the aqueous cleavage of the Ge-Ge bond of GeH(OH)2-GeH3 (a cluster model of germanium) by HF with H3O⁺, 3 further explicit waters, etchant at 1 mol/L, its parts already together, associative path by r²SCAN-D4/SMD//B3LYP-D4 (remark: this method missed its lab check) => Gibbs energy change ΔG for forming the prereaction complex from the separated reactants at 25 °C 9.2 kJ/mol, G(first intermediate, adduct) − G(separated reactants) at 25 °C 60.8 kJ/mol, ΔG‡ of TS2 (Ge–Ge scission, 25 °C) measured from the separated reactants 153.7 kJ/mol, G$_{rel}$ of intermediate 2 after bond scission and attachment of a new group to the center (25 °C, reference: separated reactants) 142.6 kJ/mol, TS3 Gibbs energy vs. free reactants (2 H transfers, 25 °C) 137.7 kJ/mol, relative Gibbs energy of the post-reaction complex (25 °C, separated reactants as zero) 5.4 kJ/mol
a CuInP2S6-type monolayer of CuSbP2Se6, in a form with the mobile ion in the middle plane, moved towards the other metal, on the polar form's lattice by LDA (remark: not checked against measurements) => E$_{rel}$ (reference: polar phase) -9.8 meV per 10-atom cell
α-Al$_{2}$O$_{3}$ (R$\bar{3}$c), complex formed by yttrium replacing aluminum and calcium replacing aluminum (YAl–CaAl), in the q = -1 charge state by r2SCAN => QTAIM charge of a single O atom 1.2 Å away from the defect centre -1.55 e, QTAIM charge of a single O atom 2.0 Å away from the defect centre -1.63 e, QTAIM charge of a single O atom 2.1 Å away from the defect centre -1.64 e, QTAIM charge of a single Al atom 2.3 Å away from the defect centre 2.51 e, QTAIM charge of a single Al atom 2.5 Å away from the defect centre 2.51 e, QTAIM charge of a single O atom 2.6 Å away from the defect centre -1.61 e
GB diffusion of Mn in the Σ5 (210)[001] symmetric tilt GB of fcc Ir by RPBE (remark: the same calculation in r2SCAN missed its lab check) => diffusion barrier of the Mn_IrV_Ir pair along [001] 1.34 eV, diffusion barrier of the Mn_IrV_Ir pair along [1$\bar{2}$0] 1.56 eV, Mn interstitial/interstitialcy migration energy, [001] direction 1.24 eV, Mn interstitial/interstitialcy migration energy, [1$\bar{2}$0] direction 1.70 eV
hydroxylated (101) surface of α-cristobalite SiO$_{2}$, 4.9 OH nm⁻², all single silanols, reaction O-Co(C5H5)* + H2 → O-CoH* + CpH (co-reactant's ligand exchange; following O-H* + CoCp2 → O-Co(C5H5)* + CpH; the grafted Co is bonded to one O and one OH of the surface), slab model with a 1.63 nm² lateral cell by rev-vdW-DF2//r²SCAN+rVV10 (remark: r2SCAN+rVV10 missed its lab check on barriers; a spin crossing wasn't calculated; the reference surface isn't in its lowest form) => transition-state energy relative to the adsorbed state 0.68 eV, barrier for the back reaction of the adsorbed products 0.08 eV, overall activation energy, largest rise from any state to a later one, with desorption included 2.23 eV
otherwise H-covered Si(110), reaction Si(SiH3)4(g) → Si(SiH3)3* + SiH3* (dissociative adsorption) at two bonded surface atoms (bare Si and bare Si), 1.25 nm² cell by r²SCAN+rVV10 => out-of-plane dipole moment change per cell from the starting surface to the transition state (outward positive) -0.10 e Å, outward dipole moment change of the cell, from the pre-step surface to the adsorbed products -0.05 e Å
antipolar orthorhombic Pbca HfO$_{2}$ with cation fractions of 12.5% yttrium and 6.25% tungsten, zero external stress, random alloy modelled by one Hf$_{26}$Y$_{4}$W$_{2}$O$_{64}$ SQS by r2SCAN (remark: not checked against measurements) => pseudocubic short-axis length 5.041 Å, intermediate pseudocubic lattice constant 5.093 Å, longest cell edge in the pseudocubic setting 5.255 Å
amorphous-phase Ga$_{2}$O$_{3}$, O atom (bonded to 3 Ga; 2.80 Å from the defect) at an O vacancy holding one H (charge -1; as H on metal; the missing O was bonded to 3 Ga; nearest metals Ga at 1.4 Å, Ga at 1.5 Å, Ga at 2.6 Å, Ga at 2.8 Å and Ga at 3.4 Å) by r2SCAN (remark: not checked against measurements; a learned potential made the glass; the structure isn't a minimum in HSE06; metals trap two of the electrons; without the cell's charged background, about 0.2 eV higher per unit of positive charge; with the core hole its sign may differ) => O 1s binding energy shift in the initial-state approximation, relative to the O mean in the pristine film 0.40 eV, O 1s binding energy shift in the initial-state approximation, relative to the same atom without the defect 0.30 eV
the aqueous cleavage of the Si-Si bond of SiF3-SiH2SiH3 (a cluster model of silicon) by F⁻, 3 further explicit waters, etchant at 1 mol/L, associative path by DLPNO-CCSD(T)/CBS//B3LYP-D4 plus ωB97M-V/SMD solvation (remark: this method missed its lab check; no saddle was found, so a constrained structure stands in for it) => G(TS1) − G(separated reactants) for Si–F formation at 25 °C 27.8 kJ/mol
IrSi (Pnma), dissolved Mg, rich limits set by the pure elements or spontaneous vacancies, ignoring other compounds by PBEsol on r²SCAN geometries (remark: not checked against measurements) => equilibrium activation energy for diffusion by the interstitial mechanism, relative to its most stable site (Ir-rich limit) 2.76 eV, equilibrium activation energy for diffusion by the interstitial mechanism, relative to its most stable site (Si-rich limit) 3.62 eV
(0001) face of β-Si$_{3}$N$_{4}$ carrying 6.0 NH$_{2}$ and 6.0 NH groups per nm², with 5.3 HCl per nm² added, one impact of a neutral 50 eV Ar atom, along the surface normal, aiming point 0.1 Å from the uppermost Si atom, trajectory missing H 4.1 Å above the top by 1.22 Å and H 3.1 Å above the top by 0.33 Å, 0 K slab, depth d > 0 below the host's highest atom, d < 0 above it by r²SCAN molecular dynamics (remark: one trajectory, not a mean) => distance of the incident particle from the nearest target atom 0.8 fs into the simulation 2.98 Å, distance of the incident particle from the nearest target atom 5 fs into the simulation 2.40 Å, distance of the incident particle from the nearest target atom 9.2 fs into the simulation 1.89 Å, distance of the incident particle from the nearest target atom 13.4 fs into the simulation 1.61 Å, distance of the incident particle from the nearest target atom 17.7 fs into the simulation 1.52 Å, distance of the incident particle from the nearest target atom 18.6 fs into the simulation 1.54 Å
Ag (Fm$\bar{3}$m), under [100] uniaxial tensile stress by RPBE => σ$_{true}$ at 1% tensile strain 0.36 GPa, σ$_{true}$ at 2.5% tensile strain 0.97 GPa, σ$_{true}$ at 5% tensile strain 2.12 GPa, σ$_{true}$ at 7.5% tensile strain 3.34 GPa, σ$_{true}$ at 10% tensile strain 4.55 GPa
clean Ge(001)-(2×1) surface, neutral Al atom on Ge's site, slab model with a 1.28 nm² lateral cell by rev-vdW-DF2//r²SCAN+rVV10 (remark: r2SCAN+rVV10 missed its lab check) => E$_{seg}$(9→2), negative = favourable 0.04 eV
amorphous In-Ga-Zn oxide (In:Ga:Zn = 2:1:3), In atom (bonded to 5 O; 2.60 Å from the defect) at two interstitial H from a split H2 (charge 0; as one H on metal and a hydroxyl; the metals nearest to either H are Zn at 1.7 Å, Zn at 1.8 Å, Zn at 2.2 Å, In at 2.6 Å and In at 2.8 Å) by HSE06 on r²SCAN geometries (remark: such values missed their lab check, which had only other elements; a learned potential made the glass; the sign means little, as η is near 1) => nuclear quadrupole interaction constant C_Q(¹¹⁵In) -209 MHz
TaCl$_{5}$(ads) → TaCl$_{4}$(ads) + Cl(ads) on TaSi$_{2}$(10$\bar{1}$2) (Si termination, Si precoverage 11.8 nm⁻²), slab area 1.53 × 10⁻¹⁴ cm² per cell by harmonic transition-state theory on RPBE//rev-vdW-DF2 (remark: a ligand has nearly left the adsorbed molecule; may be too fast, as any rise to the separated fragments isn't counted) => log10 of the rate constant of the forward reaction in s⁻¹ at 200 °C 12.8, log10 of the rate constant of the forward reaction in s⁻¹ at 300 °C 12.7, log10 of the rate constant of the forward reaction in s⁻¹ at 400 °C 12.7
wurtzite AlN (P63mc), Pd on Al's site, charge -2, spin 1/2, about Cs symmetry, nucleus: N with 3 Al at 1.82 Å and 1 Pd at 2.15 Å, 2.15 Å from the atom with the most spin by PBEsol on HSE06 geometries => isotropic part of the nitrogen-14 hyperfine tensor 11.3 MHz, axial part b of the ¹⁴N hyperfine interaction (A∥ = a$_{iso}$ + 2b) 6.97 MHz, ¹⁴N nuclear quadrupole coupling constant 1.88 MHz, site spin magnetisation (Voronoi-cell integration) 0.140 electrons